Formula; Case; Theory; Result
alpha-Al2O3; Cu in an interstitial position, charge +2, spin 1/2, about Ci symmetry, nucleus: Al with 6 O at 1.82 to 2.08 Å, 2.84 Å from the atom with the most spin, mean of 2 alike; r²SCAN on HSE06 geometries; "quadrupole coupling constant CQ(²⁷Al) -2.70 MHz; net unpaired spin inside the atomic Voronoi polyhedron 0.000 electrons"
AlN; N monovacancy adjacent to C replacing N, charge -1, spin 1/2, about Cs symmetry, nucleus: Al with 3 N at 1.89 to 1.91 Å, 3.07 Å from the atom with the most spin; HSE; "quadrupole coupling constant CQ(²⁷Al) 5.59 MHz; asymmetry of the EFG tensor 0.78; net unpaired spin inside the atomic Voronoi polyhedron 0.159 electrons; integrated s spin density inside the atomic PAW sphere 0.021 electrons; net p-electron spin within the atom's projector augmented-wave sphere 0.031 electrons; integrated d spin density inside the atomic PAW sphere 0.007 electrons"